Simulation summary

[DFT-r2SCAN] ZrNiSi2 [Cmcm]: formation enthalpy = -0.77 eV per atom
[r2SCAN+rVV10] Y2ScN3 [P-3m1]: formation enthalpy = -2.06 eV per atom
[DFT-PBEsol] Mn13Ge2 [P-1]: formation enthalpy = 0.03 eV per atom
[r2SCANh] SrMg24Zn7S32 [P-43m]: formation enthalpy = -1.53 eV per atom
[vdW-DF-cx] ScInTe3 [Cmc21]: formation enthalpy = -0.72 eV per atom
[r2SCAN+rVV10] As2O3 [P21]: formation enthalpy = -1.29 eV per atom [lab value: As2O3 (phase not stated): formation enthalpy = -157 kcal/mol, or -1.362 eV/atom (298 K)]
[DFT-r2SCAN] BaAg3F6 [Cmmm]: formation enthalpy = -2.08 eV per atom
[DFT-r2SCAN] Ni6CuZn3 [P21/m]: formation enthalpy = -0.11 eV per atom
[DFT-r2SCAN] Cu6TiVSe8 [F-43m]: formation enthalpy = -0.61 eV per atom
[r2SCAN+rVV10] SO2F2 [P41212]: formation enthalpy = -1.67 eV per atom
[r2SCAN+rVV10] Pt5ZnAl2 [Cmmm]: formation enthalpy = -0.82 eV per atom
[DFT-HSE06] Sc2GeO5 [C2/c]: formation enthalpy = -3.02 eV per atom
[r2SCAN+rVV10] MoSb7As24Te48 [Cm]: formation enthalpy = -0.01 eV per atom
[r2SCAN0] Ba3Mg8V(PO4)8 [P-3]: formation enthalpy = -2.97 eV per atom
[DFT-r2SCAN] Magnéli phase V7O13: formation enthalpy = -2.66 eV per atom [lab value: formation enthalpy = -4811.5 kJ/mol (298 K)]
[DFT-HSE06] Sr3CaGa8(SeO3)16 [P1]: formation enthalpy = -1.38 eV per atom
[DFT-r2SCAN] MgCdPo2 [R3m]: formation enthalpy = -0.57 eV per atom
[DFT-r2SCAN] Sr16YSc15O40 [Cm]: formation enthalpy = -3.43 eV per atom
[r2SCAN+rVV10] Cd2ZnTe3 [Cc]: formation enthalpy = -0.52 eV per atom
[r2SCAN+rVV10] Y3AsTe2 [C2/m]: formation enthalpy = -1.71 eV per atom
[DFT-HSE06] BaLaGaO4 [P212121]: formation enthalpy = -2.82 eV per atom
[r2SCANh] MnIn7Ga24N32 [P-43m]: formation enthalpy = -0.47 eV per atom
[DFT-r2SCAN] Zn4TeSe3 [R3m]: formation enthalpy = -0.76 eV per atom
[r2SCAN+rVV10] EuGeBr [P-3m1]: formation enthalpy = -1.43 eV per atom
[r2SCAN+rVV10] Al2SnTe [I-42d]: formation enthalpy = -0.14 eV per atom
[r2SCAN+rVV10] Ag(TeO3)Cl [P-1]: formation enthalpy = -0.66 eV per atom
[r2SCAN+rVV10] Cs2InCl5 [Pnma]: formation enthalpy = -2.00 eV per atom
[DFT-r2SCAN] MgBe2As2 [P-3m1]: formation enthalpy = -0.44 eV per atom
[DFT-r2SCAN] CsPrS2 [R-3m]: formation enthalpy = -2.11 eV per atom
[DFT-r2SCAN] AcHg2Sn [Fm-3m]: formation enthalpy = -0.49 eV per atom
[r2SCAN+rVV10] Cs2MnTe2 [Ibam]: formation enthalpy = -1.12 eV per atom
[DFT-r2SCAN] Co5Ni7 [Cmmm]: formation enthalpy = 0.00 eV per atom